[r2SCAN] Ti3Zn2Ga (101) (P4/mmm, tetragonal), 8.1 Å slab: D(E) averaged from about 0.2 eV below to about 0.2 eV above EF = 1.250 states/eV per atom
[SCAN] ordered Sn0.2Si0.8C (Cm, monoclinic), P substitutional on C (site 2 of 5), 1 of 15 replaced (remark: doubtful: it includes the strain energy of another functional's geometry): substitution energy E_sub = 1.8 eV
[PBEsol] ordered Mg0.4Cd0.6Se0.4Te0.6 (100) (I-4m2, tetragonal), 8.9 Å slab: surface formation energy = 0.3 J/m2
[BEEF-vdW] CuNi2AlTe4 (I-4, tetragonal): enthalpy of formation = -0.2 eV/atom
[HSE06] ZrCo3B2 (P6/mmm, hexagonal), Ga substitutional on B, 1 of 12 replaced: D(E) averaged from about 0.4 eV below to about 0.4 eV above EF = 0.264 states/eV per atom
[r²SCAN+D3(BJ)] CaMg2Cu2 (I4/mmm), neutral Cu interstitial, 25-atom cell: D(E) averaged from about 0.4 eV below to about 0.4 eV above EF = 0.437 states/eV per atom
[r²SCAN+rVV10] Sr2VN3 (C2/c), (001) surface, 12.2 Å film: electron affinity (EA) = 2.1 eV
[MS-PBEl] ordered Ga0.25Al0.75As0.75Sb0.25 (11-20) (P3m1, trigonal), 6.1 Å slab: E_vac − E_VBM = 5.3 eV
[LDA] Ta8Pd (100) (I4/mmm, tetragonal), 4.8 Å slab (remark: doubtful): D(E) averaged from about 0.2 eV below to about 0.2 eV above EF = 1.017 states/eV per atom
[MACE-MPA-0 (machine-learned potential)] La2Ni4P3 (I-4m2), neutral La vacancy, 36-atom cell, from the pure elements: formation energy E_f = 4.1 eV
[HSE06] Sr2MgP2 (Cmc2_1, orthorhombic): computed bandgap = 2.0 eV
[B3PW91] Cd3SSe2 (Cc, monoclinic): computed bandgap = 2.0 eV
[PBEsol] TiTa2NbC4 (P4mm, tetragonal), Mo substitutional on Ta (site 1 of 2), 1 of 8 replaced: D(E) averaged from about 0.4 eV below to about 0.4 eV above EF = 0.323 states/eV per atom
[PBEsol] Ag6Al (C2/m): V/N = 16 A^3/atom
[OFR2] La2Ir3Hg (R-3m, rhombohedral): D(E) averaged from about 0.4 eV below to about 0.4 eV above EF = 0.724 states/eV per atom
[SOGGA] Ba2AuSe (Pmmn), (010) surface, 13.1 Å film: computed bandgap = 0.0 eV
[r²SCAN+D3(BJ)] Ta4Mo (100) (I4/m, tetragonal), 18.2 Å slab: surface formation energy = 3.5 J/m2
[r2SCAN] Ti4SnN2O (P-6m2), (11-20) surface, 4.6 Å film: mean nearest-neighbor separation = 2.109 angstrom, distance between the top and bottom atomic planes of the slab = 3.219 angstrom, shortest interatomic contact = 1.927 angstrom
[r2SCAN] Ru3Ir (100) (Pmmn, orthorhombic), 6.4 Å slab: computed bandgap = 0.0 eV
[PBEsol+DMFT] Y4FeGe8 (Pmm2, orthorhombic), Ga substitutional on Ge (site 1 of 8), 1 of 16 replaced: largest screened d-shell local moment in the paramagnetic phase = 1.100 Bohr magnetons, largest instantaneous d-shell magnetic moment = 1.976 Bohr magnetons
[PBEsol] Sc8As3PSe4 (R-3m): enthalpy of formation = -1.6 eV/atom
[PBEsol+U] Ba2CrF6 (Cmce, orthorhombic): highest spin magnetic moment among all atomic sites = 3.734 Bohr magnetons
[MS-B86bl] ordered Hf1.25Zr0.75N2O (Imm2, orthorhombic) (remark: doubtful: it includes the strain energy of another functional's geometry): enthalpy of formation = -2.1 eV/atom
[PBEsol+SOC] CeSb (110) (Fm-3m, cubic), 13.3 Å slab: D(E) averaged from about 0.2 eV below to about 0.2 eV above EF = 4.528 states/eV per atom, highest spin magnetic moment among all atomic sites = 0.851 Bohr magnetons, maximum on-site orbital magnetic moment (absolute value) = 0.886 Bohr magnetons
[LDA] V2W (Fd-3m, cubic), neutral vanadium on the W site, supercell size: 24 atoms: D(E) averaged from about 0.4 eV below to about 0.4 eV above EF = 0.634 states/eV per atom
[PBEsol] SrClBr (P4/nmm, tetragonal): computed largest spacing between adjacent energy levels near the Fermi level = 4.211 eV, computed E_LUMO − E_HOMO = 4.211 eV
[r2SCAN] MgHg2Hf3Ti3Ag3 (Cmm2): computed bandgap = 0.0 eV
[r²SCAN+SOC] Mg2YAg (Cmcm, orthorhombic), neutral B in an interstitial position, supercell size: 32 atoms: D(E) averaged from about 0.4 eV below to about 0.4 eV above EF = 0.563 states/eV per atom
[r2SCAN] NbMoSSe3 (Pmm2, orthorhombic), neutral Se on the S site, supercell size: 24 atoms: D(E) averaged from about 0.4 eV below to about 0.4 eV above EF = 0.451 states/eV per atom
[PET-MAD-S 1.6 (machine-learned potential)] Fr4RbBr5 (100) (Immm, orthorhombic), 10.2 Å slab: surface formation energy = 0.1 J/m2
[SCAN+rVV10] Ta3W2Mo (110) (P4/mmm, tetragonal), 4.5 Å slab (remark: doubtful: it includes the strain energy of another functional's geometry): surface formation energy = 3.2 J/m2
[LDA] ZnIn2Se2S2 (Cmm2): harmonic mean of the directional hole effective masses = 0.284 m0, mixing enthalpy with respect to P-42m ZnIn2Se4 and P-42m ZnIn2S4 = 2.157 meV atom⁻¹